(100) Ga2AlAs2Sb surface (space group I-4m2), 4.2 Å thick film by PBE -> electron affinity 3.92 eV